Computed values

Sb₅O₆(PO₄) (P2₁2₁2₁) / r2SCAN shifted to the HSE06 gap / lowest photon energy with direct absorption coefficient α_dir ≥ 1 μm⁻¹ 4.34 eV / calculated absorption onset relative to the band gap 0.01 eV / lowest photon energy with direct absorption coefficient α_dir ≥ 10 μm⁻¹ 4.45 eV / direct absorption coefficient at 589 nm 0.00 per μm / ideal solar cell efficiency for a 0.5 μm thick absorber with direct absorption only 0.0 %
RbLiCdS₂ (C2/m) / r2SCAN+rVV10 shifted to the HSE06 gap / lowest photon energy with direct absorption coefficient α_dir ≥ 1 μm⁻¹ 3.03 eV / calculated absorption onset relative to the band gap 0.08 eV / lowest photon energy with direct absorption coefficient α_dir ≥ 10 μm⁻¹ 4.09 eV / direct absorption coefficient at 589 nm 0.00 per μm / ideal solar cell efficiency for a 0.5 μm thick absorber with direct absorption only 4.3 %
K₂(HF)₄(HF₂)F (P2₁/c) / r2SCAN shifted to the HSE06 gap / lowest photon energy with direct absorption coefficient α_dir ≥ 1 μm⁻¹ 9.98 eV / calculated absorption onset relative to the band gap 0.36 eV / lowest photon energy with direct absorption coefficient α_dir ≥ 10 μm⁻¹ 10.61 eV / direct absorption coefficient at 589 nm 0.00 per μm / ideal solar cell efficiency for a 0.5 μm thick absorber with direct absorption only 0.0 %
Tl₂Sr₃Br₈ (C2/m) / r2SCAN+rVV10 shifted to the HSE06 gap / lowest photon energy with direct absorption coefficient α_dir ≥ 1 μm⁻¹ 5.08 eV / calculated absorption onset relative to the band gap 0.22 eV / lowest photon energy with direct absorption coefficient α_dir ≥ 10 μm⁻¹ 5.39 eV / direct absorption coefficient at 589 nm 0.00 per μm / ideal solar cell efficiency for a 0.5 μm thick absorber with direct absorption only 0.0 %
K₂TlBiCl₆ (R3) / r2SCAN+rVV10 shifted to the HSE06 gap / lowest photon energy with direct absorption coefficient α_dir ≥ 1 μm⁻¹ 3.93 eV / calculated absorption onset relative to the band gap 0.01 eV / lowest photon energy with direct absorption coefficient α_dir ≥ 10 μm⁻¹ 4.25 eV / direct absorption coefficient at 589 nm 0.00 per μm / ideal solar cell efficiency for a 0.5 μm thick absorber with direct absorption only 0.1 %
Rb₂HfS₄ (Pbca) / r2SCAN+rVV10 shifted to the HSE06 gap / lowest photon energy with direct absorption coefficient α_dir ≥ 1 μm⁻¹ 3.12 eV / calculated absorption onset relative to the band gap 0.05 eV / lowest photon energy with direct absorption coefficient α_dir ≥ 10 μm⁻¹ 3.27 eV / direct absorption coefficient at 589 nm 0.00 per μm / ideal solar cell efficiency for a 0.5 μm thick absorber with direct absorption only 3.2 %
K₃HoSi₃O₉ (Pmn2₁) / r2SCAN shifted to the HSE06 gap (remark: 4f levels left out) / lowest photon energy with direct absorption coefficient α_dir ≥ 1 μm⁻¹ 6.02 eV / calculated absorption onset relative to the band gap 0.53 eV / lowest photon energy with direct absorption coefficient α_dir ≥ 10 μm⁻¹ 8.00 eV / direct absorption coefficient at 589 nm 0.00 per μm / ideal solar cell efficiency for a 0.5 μm thick absorber with direct absorption only 0.0 %
Li₆CuB₄O₁₀ (P-1) / r2SCAN shifted to the HSE06 gap / lowest photon energy with direct absorption coefficient α_dir ≥ 1 μm⁻¹ 5.97 eV / calculated absorption onset relative to the band gap 1.67 eV / lowest photon energy with direct absorption coefficient α_dir ≥ 10 μm⁻¹ 6.08 eV / direct absorption coefficient at 589 nm 0.00 per μm / ideal solar cell efficiency for a 0.5 μm thick absorber with direct absorption only 0.0 %
Mg₅VO₆ (C2/m) / r2SCAN+U shifted to the HSE06 gap / lowest photon energy with direct absorption coefficient α_dir ≥ 1 μm⁻¹ 4.83 eV / calculated absorption onset relative to the band gap 1.58 eV / lowest photon energy with direct absorption coefficient α_dir ≥ 10 μm⁻¹ 6.78 eV / direct absorption coefficient at 589 nm 0.00 per μm / ideal solar cell efficiency for a 0.5 μm thick absorber with direct absorption only 0.1 %
Cs4SnBr6 (R-3c) / r2SCAN+rVV10 shifted to the HSE06 gap / lowest photon energy with direct absorption coefficient α_dir ≥ 1 μm⁻¹ 4.14 eV / calculated absorption onset relative to the band gap 0.06 eV / lowest photon energy with direct absorption coefficient α_dir ≥ 10 μm⁻¹ 4.25 eV / direct absorption coefficient at 589 nm 0.00 per μm / ideal solar cell efficiency for a 0.5 μm thick absorber with direct absorption only 0.0 %
CdNiF₅ (C2/c) / r2SCAN+U shifted to the HSE06 gap / lowest photon energy with direct absorption coefficient α_dir ≥ 1 μm⁻¹ 3.24 eV / calculated absorption onset relative to the band gap 0.25 eV / lowest photon energy with direct absorption coefficient α_dir ≥ 10 μm⁻¹ 4.18 eV / direct absorption coefficient at 589 nm 0.00 per μm / ideal solar cell efficiency for a 0.5 μm thick absorber with direct absorption only 2.2 %
C₂₄H₂₄Cl₂CuN₈O₁₀ (P-1) / r2SCAN+rVV10 shifted to the HSE06 gap / lowest photon energy with direct absorption coefficient α_dir ≥ 1 μm⁻¹ 4.09 eV / calculated absorption onset relative to the band gap 0.80 eV / lowest photon energy with direct absorption coefficient α_dir ≥ 10 μm⁻¹ 4.15 eV / direct absorption coefficient at 589 nm 0.00 per μm / ideal solar cell efficiency for a 0.5 μm thick absorber with direct absorption only 0.0 %
Na2SnO3 (C2/m) / r2SCAN shifted to the HSE06 gap / lowest photon energy with direct absorption coefficient α_dir ≥ 1 μm⁻¹ 4.56 eV / calculated absorption onset relative to the band gap 0.17 eV / lowest photon energy with direct absorption coefficient α_dir ≥ 10 μm⁻¹ 5.03 eV / direct absorption coefficient at 589 nm 0.00 per μm / ideal solar cell efficiency for a 0.5 μm thick absorber with direct absorption only 0.0 %
C₁₆H₂₂N₈NiO₁₀ (P-1) / r2SCAN+rVV10 shifted to the HSE06 gap / lowest photon energy with direct absorption coefficient α_dir ≥ 1 μm⁻¹ 4.35 eV / calculated absorption onset relative to the band gap 0.22 eV / lowest photon energy with direct absorption coefficient α_dir ≥ 10 μm⁻¹ 4.70 eV / direct absorption coefficient at 589 nm 0.00 per μm / ideal solar cell efficiency for a 0.5 μm thick absorber with direct absorption only 0.0 %
KSnIO6 (P312) / r2SCAN shifted to the HSE06 gap / lowest photon energy with direct absorption coefficient α_dir ≥ 1 μm⁻¹ 5.04 eV / calculated absorption onset relative to the band gap 0.81 eV / lowest photon energy with direct absorption coefficient α_dir ≥ 10 μm⁻¹ 5.30 eV / direct absorption coefficient at 589 nm 0.00 per μm / ideal solar cell efficiency for a 0.5 μm thick absorber with direct absorption only 0.0 %
Cs₃Ca₂At₂Br₅ (I4/mmm) / r2SCAN+rVV10 shifted to the HSE06 gap / lowest photon energy with direct absorption coefficient α_dir ≥ 1 μm⁻¹ 4.70 eV / calculated absorption onset relative to the band gap 0.04 eV / lowest photon energy with direct absorption coefficient α_dir ≥ 10 μm⁻¹ 5.27 eV / direct absorption coefficient at 589 nm 0.00 per μm / ideal solar cell efficiency for a 0.5 μm thick absorber with direct absorption only 0.0 %
Na₃Ag(CO₃)₂ (C2/m) / r2SCAN shifted to the HSE06 gap / lowest photon energy with direct absorption coefficient α_dir ≥ 1 μm⁻¹ 5.80 eV / calculated absorption onset relative to the band gap 1.78 eV / lowest photon energy with direct absorption coefficient α_dir ≥ 10 μm⁻¹ 6.30 eV / direct absorption coefficient at 589 nm 0.00 per μm / ideal solar cell efficiency for a 0.5 μm thick absorber with direct absorption only 0.0 %
Cs₂KTl₃Cl₆ (C2/m) / r2SCAN+rVV10 shifted to the HSE06 gap / lowest photon energy with direct absorption coefficient α_dir ≥ 1 μm⁻¹ 4.82 eV / calculated absorption onset relative to the band gap 0.33 eV / lowest photon energy with direct absorption coefficient α_dir ≥ 10 μm⁻¹ 5.14 eV / direct absorption coefficient at 589 nm 0.00 per μm / ideal solar cell efficiency for a 0.5 μm thick absorber with direct absorption only 0.0 %
Ba4PdTi2O10 (Cmce) / r2SCAN shifted to the HSE06 gap / lowest photon energy with direct absorption coefficient α_dir ≥ 1 μm⁻¹ 3.78 eV / calculated absorption onset relative to the band gap 0.17 eV / lowest photon energy with direct absorption coefficient α_dir ≥ 10 μm⁻¹ 4.23 eV / direct absorption coefficient at 589 nm 0.00 per μm / ideal solar cell efficiency for a 0.5 μm thick absorber with direct absorption only 0.3 %
In₃TaO₇ (P-1) / r2SCAN shifted to the HSE06 gap / lowest photon energy with direct absorption coefficient α_dir ≥ 1 μm⁻¹ 3.49 eV / calculated absorption onset relative to the band gap 0.39 eV / lowest photon energy with direct absorption coefficient α_dir ≥ 10 μm⁻¹ 4.48 eV / direct absorption coefficient at 589 nm 0.00 per μm / ideal solar cell efficiency for a 0.5 μm thick absorber with direct absorption only 1.5 %
CaCuW₂O₈ (P-1) / r2SCAN shifted to the HSE06 gap / lowest photon energy with direct absorption coefficient α_dir ≥ 1 μm⁻¹ 3.74 eV / calculated absorption onset relative to the band gap 0.13 eV / lowest photon energy with direct absorption coefficient α_dir ≥ 10 μm⁻¹ 3.75 eV / direct absorption coefficient at 589 nm 0.00 per μm / ideal solar cell efficiency for a 0.5 μm thick absorber with direct absorption only 0.4 %
BaGa2O(BO3)2 (R32) / r2SCAN shifted to the HSE06 gap / lowest photon energy with direct absorption coefficient α_dir ≥ 1 μm⁻¹ 5.84 eV / calculated absorption onset relative to the band gap 0.11 eV / lowest photon energy with direct absorption coefficient α_dir ≥ 10 μm⁻¹ 7.41 eV / direct absorption coefficient at 589 nm 0.00 per μm / ideal solar cell efficiency for a 0.5 μm thick absorber with direct absorption only 0.0 %
Sr₃MgGe₂O₈ (P-3m1) / r2SCAN shifted to the HSE06 gap / lowest photon energy with direct absorption coefficient α_dir ≥ 1 μm⁻¹ 5.84 eV / calculated absorption onset relative to the band gap 0.19 eV / lowest photon energy with direct absorption coefficient α_dir ≥ 10 μm⁻¹ 6.57 eV / direct absorption coefficient at 589 nm 0.00 per μm / ideal solar cell efficiency for a 0.5 μm thick absorber with direct absorption only 0.0 %
CsTl(SO₄)₂ (P-3) / r2SCAN shifted to the HSE06 gap / lowest photon energy with direct absorption coefficient α_dir ≥ 1 μm⁻¹ 4.53 eV / calculated absorption onset relative to the band gap 0.21 eV / lowest photon energy with direct absorption coefficient α_dir ≥ 10 μm⁻¹ 4.74 eV / direct absorption coefficient at 589 nm 0.00 per μm / ideal solar cell efficiency for a 0.5 μm thick absorber with direct absorption only 0.0 %
C₂₀H₁₁F₂NO₂ (P-1) / r2SCAN+rVV10 shifted to the HSE06 gap / lowest photon energy with direct absorption coefficient α_dir ≥ 1 μm⁻¹ 2.81 eV / calculated absorption onset relative to the band gap 0.03 eV / lowest photon energy with direct absorption coefficient α_dir ≥ 10 μm⁻¹ 2.89 eV / direct absorption coefficient at 589 nm 0.00 per μm / ideal solar cell efficiency for a 0.5 μm thick absorber with direct absorption only 5.4 %
Ba₄Y₃F₁₇ (P1) / r2SCAN shifted to the HSE06 gap / lowest photon energy with direct absorption coefficient α_dir ≥ 1 μm⁻¹ 9.23 eV / calculated absorption onset relative to the band gap 0.26 eV / lowest photon energy with direct absorption coefficient α_dir ≥ 10 μm⁻¹ 9.81 eV / direct absorption coefficient at 589 nm 0.00 per μm / ideal solar cell efficiency for a 0.5 μm thick absorber with direct absorption only 0.0 %
PuPoO4 (I41/amd) / r2SCAN shifted to the HSE06 gap / lowest photon energy with direct absorption coefficient α_dir ≥ 1 μm⁻¹ 2.78 eV / calculated absorption onset relative to the band gap 0.03 eV / lowest photon energy with direct absorption coefficient α_dir ≥ 10 μm⁻¹ 4.20 eV / direct absorption coefficient at 589 nm 0.00 per μm / ideal solar cell efficiency for a 0.5 μm thick absorber with direct absorption only 5.8 %
FrCuF4 (P4/mbm) / r2SCAN shifted to the HSE06 gap / lowest photon energy with direct absorption coefficient α_dir ≥ 1 μm⁻¹ 3.81 eV / calculated absorption onset relative to the band gap 0.13 eV / lowest photon energy with direct absorption coefficient α_dir ≥ 10 μm⁻¹ 3.81 eV / direct absorption coefficient at 589 nm 0.00 per μm / ideal solar cell efficiency for a 0.5 μm thick absorber with direct absorption only 0.2 %
CsGaZrBr₆ (P-31c) / r2SCAN+rVV10 shifted to the HSE06 gap / lowest photon energy with direct absorption coefficient α_dir ≥ 1 μm⁻¹ 2.89 eV / calculated absorption onset relative to the band gap 0.02 eV / lowest photon energy with direct absorption coefficient α_dir ≥ 10 μm⁻¹ 2.89 eV / direct absorption coefficient at 589 nm 0.00 per μm / ideal solar cell efficiency for a 0.5 μm thick absorber with direct absorption only 3.8 %
ZnGe₂Br₆ (C2/c) / r2SCAN+rVV10 shifted to the HSE06 gap / lowest photon energy with direct absorption coefficient α_dir ≥ 1 μm⁻¹ 2.97 eV / calculated absorption onset relative to the band gap 0.03 eV / lowest photon energy with direct absorption coefficient α_dir ≥ 10 μm⁻¹ 3.23 eV / direct absorption coefficient at 589 nm 0.00 per μm / ideal solar cell efficiency for a 0.5 μm thick absorber with direct absorption only 4.8 %
Na2TeO4 (Pbcn) / r2SCAN shifted to the HSE06 gap / lowest photon energy with direct absorption coefficient α_dir ≥ 1 μm⁻¹ 4.50 eV / calculated absorption onset relative to the band gap 0.60 eV / lowest photon energy with direct absorption coefficient α_dir ≥ 10 μm⁻¹ 5.07 eV / direct absorption coefficient at 589 nm 0.00 per μm / ideal solar cell efficiency for a 0.5 μm thick absorber with direct absorption only 0.0 %
La₂MgZrO₆ (R-3) / r2SCAN shifted to the HSE06 gap / lowest photon energy with direct absorption coefficient α_dir ≥ 1 μm⁻¹ 6.12 eV / calculated absorption onset relative to the band gap 0.08 eV / lowest photon energy with direct absorption coefficient α_dir ≥ 10 μm⁻¹ 6.36 eV / direct absorption coefficient at 589 nm 0.00 per μm / ideal solar cell efficiency for a 0.5 μm thick absorber with direct absorption only 0.0 %